Computed values

When a titanium dopant on a niobium site (Ti_Nb) in diniobium carbide [P-3m1, #164] (1 in every 18 substituted) is calculated with DFT (PBE), the DOS near EF (about ±0.4 eV) is 0.529 states/eV per atom.
When the neutral iron vacancy (V_Fe) in Al6Fe [Cmcm, #63] (28 atoms per supercell) is calculated with revTPSS, the DOS near EF (about ±0.4 eV) is 0.411 states/eV per atom.
When a neutral C interstitial in TaSiC2 [P63mc] (32-atom cell) is calculated with DFT (PBE), the DOS near EF (about ±0.4 eV) is 0.353 states/eV per atom.
We ran DFT (PBEsol) on the neutral arsenic vacancy (V_As) (next to 3 B and 1 In) in GaInBAs3 [P3m1, #156] (24 atoms per supercell) and found that its DOS near EF (about ±0.4 eV) is 0.127 states/eV per atom.
We ran r2SCAN meta-GGA on a platinum dopant on a nickel site (Pt_Ni) in NiCoGeSi3 [R3m, #160] (1 in every 4 substituted) and found that its DOS near EF (about ±0.4 eV) is 0.216 states/eV per atom.
When a neutral Pt-on-Cu antisite in L11 PtCu [R-3m] (32-atom cell) is calculated with r2SCAN meta-GGA, the DOS near EF (about ±0.4 eV) is 0.530 states/eV per atom.
We ran DFT (PBEsol) on a lead dopant on a silver site (Pb_Ag) in Cu4AgSm [F-43m, #216] (1 in every 4 substituted) (remark: not the ground state; doubtful) and found that its DOS near EF (about ±0.4 eV) is 1.420 states/eV per atom and its spin polarization near the Fermi level is 68.88 %.
When Pt4CuLa [Cmmm, #65] is calculated with DFT (PBE), the DOS near EF (about ±0.4 eV) is 0.625 states/eV per atom.